Computed values

r2SCAN+rVV10 predicts that the reaction Si2Cl6(g) → Si2Cl5* + Cl* (dissociative adsorption; the two halves go to the two atoms of one dimer) at whichever two nearby dimer atoms give the lowest path (bare Si and bare Si) on clean Si(001)-2×1 (2.36 nm² cell) has a ZPE(TS) − ZPE(adsorbed state) of 0.00 eV, a ΔE_ZPE of the TS with respect to the separated reactants of 0.01 eV, a change in the pre-reaction adsorption energy on including ZPE of 0.00 eV and a ZPE correction to the reaction energy, separated reactants → product of 0.04 eV. r2SCAN+rVV10 predicts that the reaction O-Hf(C5H5)(NMe2)2* + iPrOH → O-Hf(C5H5)(NMe2)(OiPr)* + HNMe2 (co-reactant's ligand exchange; following O-H* + HfCp(NMe2)3 → O-Hf(C5H5)(NMe2)2* + HNMe2; the grafted Hf is bonded to one O of the surface) on α-cristobalite SiO2(101) with 4.9 single silanols per nm² (1.63 nm² cell) has a ZPE(TS) − ZPE(adsorbed state) of -0.11 eV, a ΔE_ZPE of the TS with respect to the separated reactants of -0.08 eV and a change in the pre-reaction adsorption energy on including ZPE of 0.03 eV.